Compound; Space group; Method; Remark; Result
Ba5SrZrO8; Immm, orthorhombic; rigid-ion Morse (force field); -; "shear modulus (Hill average) 32.55 GPa; Young's modulus (Hill average) 82.47 GPa; highest zone-centre vibration of the computed cell 652.7 cm⁻¹; energy of mixing from Sr6ZrO8 and Ba6ZrO8 in the Fm-3m structure 7.414 meV/atom; Poisson's ratio (Hill average) 0.267; longitudinal speed of sound in a polycrystal 4.370 km/s"
ZrAgAl; P-6m2, hexagonal; MACE-MPA-0 (machine-learned potential); -; "shear modulus (Hill average) 53.10 GPa; Young's modulus (Hill average) 133.9 GPa; elastic constant C11 189.8 GPa; elastic constant C12 76.43 GPa; elastic constant C13 56.26 GPa; elastic constant C33 114.9 GPa"
Cu2MgIn2Se5; Cm, monoclinic; MACE-MPA-0+D3(BJ) (machine-learned potential); -; "shear modulus (Hill average) 17.51 GPa; Young's modulus (Hill average) 47.69 GPa; Poisson's ratio (Hill average) 0.362; longitudinal speed of sound in a polycrystal 3.934 km/s; transverse speed of sound in a polycrystal 1.831 km/s; elastic Debye temperature 210.9 K"
ZrTi2VGe2; P4mm, tetragonal; PET-OMat-S (machine-learned potential); -; "shear modulus (Hill average) 47.22 GPa; Young's modulus (Hill average) 125.4 GPa; elastic constant C11 140.7 GPa; elastic constant C12 115.2 GPa; elastic constant C13 88.42 GPa; elastic constant C33 246.5 GPa"
SrHfCoAs2; I-4m2, tetragonal; PET-OMat-S (machine-learned potential); -; "shear modulus (Hill average) 25.28 GPa; Young's modulus (Hill average) 67.05 GPa; elastic constant C11 108.3 GPa; elastic constant C12 52.47 GPa; elastic constant C13 46.85 GPa; elastic constant C33 78.88 GPa"
Na2ZnSnSe2S2; C2, monoclinic; DFT (PBEsol); -; "shear modulus (Hill average) 6.19 GPa; Young's modulus (Hill average) 17.30 GPa; highest zone-centre vibration of the computed cell 322.7 cm⁻¹; energy of mixing from Na2ZnSnS4 and Na2ZnSnSe4 in the I-42m structure 1.755 meV/atom; Poisson's ratio (Hill average) 0.397; longitudinal speed of sound in a polycrystal 3.174 km/s"
BaMg2AgZn; I4mm; SevenNet-l3i5 (machine-learned potential); -; "shear modulus (Hill average) 12.63 GPa; Young's modulus (Hill average) 33.60 GPa; elastic constant C11 46.98 GPa; elastic constant C12 21.83 GPa; elastic constant C13 29.07 GPa; elastic constant C33 43.93 GPa"
YAg4Zn2; I4/mmm, tetragonal; PET-OMat-S (machine-learned potential); -; "shear modulus (Hill average) 17.17 GPa; Young's modulus (Hill average) 48.25 GPa; elastic constant C11 106.2 GPa; elastic constant C12 89.74 GPa; elastic constant C13 53.07 GPa; elastic constant C33 154.7 GPa"
ScPtP; P-6m2, hexagonal; PET-OMAD-S (machine-learned potential); -; "shear modulus (Hill average) 48.85 GPa; Young's modulus (Hill average) 129.9 GPa; elastic constant C11 287.0 GPa; elastic constant C12 191.7 GPa; elastic constant C13 89.51 GPa; elastic constant C33 97.53 GPa"
Mg4Nb2O9; P6_3/m, hexagonal; SevenNet-l3i5+D3(BJ) (machine-learned potential); -; "shear modulus (Hill average) 62.33 GPa; Young's modulus (Hill average) 160.7 GPa; elastic constant C11 263.4 GPa; elastic constant C12 122.3 GPa; elastic constant C13 63.53 GPa; elastic constant C33 168.2 GPa"
Ti5Cu; P4/mmm; MACE-MPA-0 (machine-learned potential); -; "shear modulus (Hill average) 29.78 GPa; Young's modulus (Hill average) 82.88 GPa; elastic constant C11 190.1 GPa; elastic constant C12 74.70 GPa; elastic constant C13 123.4 GPa; elastic constant C33 127.8 GPa"
Rb2RuClBr5; I4mm, tetragonal; PET-OMat-S (machine-learned potential); -; "shear modulus (Hill average) 5.15 GPa; Young's modulus (Hill average) 13.10 GPa; elastic constant C11 16.96 GPa; elastic constant C12 3.84 GPa; elastic constant C13 7.51 GPa; elastic constant C33 14.67 GPa"
Zr5Ag; P4/mmm; PET-MAD-S 1.6 (machine-learned potential); -; "shear modulus (Hill average) 26.47 GPa; Young's modulus (Hill average) 71.55 GPa; elastic constant C11 119.9 GPa; elastic constant C12 48.30 GPa; elastic constant C13 73.97 GPa; elastic constant C33 90.15 GPa"
InGa3Sb4; P3m1, trigonal; PET-MAD-S 1.6 (machine-learned potential); -; "shear modulus (Hill average) 27.02 GPa; Young's modulus (Hill average) 67.85 GPa; elastic constant C11 85.41 GPa; elastic constant C12 29.85 GPa; elastic constant C13 21.34 GPa; elastic constant C33 100.8 GPa"
CaMn2Si2N; I4/mmm, tetragonal; MACE-MPA-0 (machine-learned potential); not the ground state; "shear modulus (Hill average) 42.95 GPa; Young's modulus (Hill average) 116.7 GPa; elastic constant C11 138.1 GPa; elastic constant C12 117.6 GPa; elastic constant C13 116.0 GPa; elastic constant C33 359.5 GPa"
In2GaAlAsSb3; Cm; PET-OMAD-S+D3(BJ) (machine-learned potential); -; "shear modulus (Hill average) 22.69 GPa; Young's modulus (Hill average) 59.51 GPa; highest zone-centre vibration of the computed cell 328.8 cm⁻¹; energy of mixing from Ga3AlAsSb3 and In3AlAsSb3 in the Cm structure -4.585 meV/atom; Poisson's ratio (Hill average) 0.311; Vickers hardness (empirical estimate) 3.427 GPa"
GaAl3As2PSb; Pm, monoclinic; DFT (PBEsol); -; "shear modulus (Hill average) 37.81 GPa; Young's modulus (Hill average) 95.63 GPa; highest zone-centre vibration of the computed cell 404.2 cm⁻¹; energy of mixing from GaAl3As3Sb and GaAl3P3Sb in the Amm2 structure 0.980 meV/atom; Poisson's ratio (Hill average) 0.265; Vickers hardness (empirical estimate) 5.709 GPa"
In5AlP3As3; P3m1, trigonal; PET-OMat-S (machine-learned potential); -; "shear modulus (Hill average) 29.78 GPa; Young's modulus (Hill average) 75.79 GPa; elastic constant C11 100.8 GPa; elastic constant C12 35.95 GPa; elastic constant C13 29.24 GPa; elastic constant C33 109.2 GPa"
GaAlBSbP2; C2, monoclinic; MACE-MPA-0 (machine-learned potential); -; "shear modulus (Hill average) 31.17 GPa; Young's modulus (Hill average) 82.12 GPa; highest zone-centre vibration of the computed cell 469.3 cm⁻¹; energy of mixing from GaAlBP3 and GaAlBSb3 in the Imm2 structure 59.03 meV/atom; Poisson's ratio (Hill average) 0.317; Vickers hardness (empirical estimate) 4.707 GPa"
In2Al5P4As3; R3m, rhombohedral; MACE-MPA-0 (machine-learned potential); -; "shear modulus (Hill average) 34.37 GPa; Young's modulus (Hill average) 90.21 GPa; elastic constant C11 135.7 GPa; elastic constant C12 57.25 GPa; elastic constant C13 47.00 GPa; elastic constant C33 146.6 GPa"
Sr2In2O5; C2/m, monoclinic; PET-OMat-S (machine-learned potential); -; "shear modulus (Hill average) 45.69 GPa; Young's modulus (Hill average) 120.2 GPa; Poisson's ratio (Hill average) 0.315; longitudinal speed of sound in a polycrystal 5.391 km/s; transverse speed of sound in a polycrystal 2.801 km/s; elastic Debye temperature 375.5 K"
half-Heusler TiFeTe; -; DFT (PBEsol); -; "shear modulus (Hill average) 80.53 GPa; Young's modulus (Hill average) 207.5 GPa; elastic constant C11 301.3 GPa; elastic constant C12 94.19 GPa; elastic constant C44 68.01 GPa"
FeWB4; Immm, orthorhombic; PET-OMat-S (machine-learned potential); -; "shear modulus (Hill average) 147.2 GPa; Young's modulus (Hill average) 375.4 GPa; Poisson's ratio (Hill average) 0.275; longitudinal speed of sound in a polycrystal 7.082 km/s; transverse speed of sound in a polycrystal 3.943 km/s; elastic Debye temperature 646.4 K"
Cd2SiGeP2Bi2; C2; DFT-LDA; -; "shear modulus (Hill average) 23.85 GPa; Young's modulus (Hill average) 62.72 GPa; highest zone-centre vibration of the computed cell 415.2 cm⁻¹; energy of mixing from CdGePBi and CdSiPBi in the I212121 structure -0.901 meV/atom; Poisson's ratio (Hill average) 0.315; longitudinal speed of sound in a polycrystal 3.712 km/s"
K3Li2I5; Imm2, orthorhombic; MACE-MPA-0 (machine-learned potential); -; "shear modulus (Hill average) 4.69 GPa; Young's modulus (Hill average) 12.34 GPa; Poisson's ratio (Hill average) 0.314; longitudinal speed of sound in a polycrystal 2.372 km/s; transverse speed of sound in a polycrystal 1.234 km/s; elastic Debye temperature 119.0 K"
TaNbV4; F-43m; DFT (PBEsol); -; "shear modulus (Hill average) 32.43 GPa; Young's modulus (Hill average) 92.43 GPa; elastic constant C11 253.2 GPa; elastic constant C12 182.1 GPa; elastic constant C44 30.50 GPa; Drude plasma energy (mean over directions) 3.379 eV"
TlPS2Se2; P1, triclinic; PET-MAD-S 1.6 (machine-learned potential); -; "shear modulus (Hill average) 10.80 GPa; Young's modulus (Hill average) 27.30 GPa; Poisson's ratio (Hill average) 0.264; longitudinal speed of sound in a polycrystal 2.714 km/s; transverse speed of sound in a polycrystal 1.536 km/s; elastic Debye temperature 168.2 K"
CdV2Te4; C2/m, monoclinic; MACE-MPA-0 (machine-learned potential); -; "shear modulus (Hill average) 10.89 GPa; Young's modulus (Hill average) 29.63 GPa; Poisson's ratio (Hill average) 0.361; longitudinal speed of sound in a polycrystal 2.781 km/s; transverse speed of sound in a polycrystal 1.296 km/s; elastic Debye temperature 145.7 K"
La4Au2O; I4/mmm, tetragonal; MACE-MPA-0 (machine-learned potential); -; "shear modulus (Hill average) 24.19 GPa; Young's modulus (Hill average) 65.12 GPa; elastic constant C11 101.0 GPa; elastic constant C12 52.19 GPa; elastic constant C13 56.39 GPa; elastic constant C33 103.8 GPa"
W2B3; Imm2; SevenNet-l3i5 (machine-learned potential); -; "shear modulus (Hill average) 115.3 GPa; Young's modulus (Hill average) 309.4 GPa; Poisson's ratio (Hill average) 0.342; longitudinal speed of sound in a polycrystal 5.969 km/s; transverse speed of sound in a polycrystal 2.928 km/s; elastic Debye temperature 456.2 K"
AgCuGa; Cc; PET-OMat-S (machine-learned potential); -; "shear modulus (Hill average) 13.78 GPa; Young's modulus (Hill average) 39.35 GPa; Poisson's ratio (Hill average) 0.428; longitudinal speed of sound in a polycrystal 3.537 km/s; transverse speed of sound in a polycrystal 1.254 km/s; elastic Debye temperature 171.2 K"
GePbSi2C3Sn; Cm, monoclinic; PET-OMat-S (machine-learned potential); -; "shear modulus (Hill average) 56.13 GPa; Young's modulus (Hill average) 143.7 GPa; highest zone-centre vibration of the computed cell 711.0 cm⁻¹; energy of mixing from GeSi3C3Sn and GePb3C3Sn in the Cm structure 65.74 meV/atom; Poisson's ratio (Hill average) 0.280; longitudinal speed of sound in a polycrystal 5.404 km/s"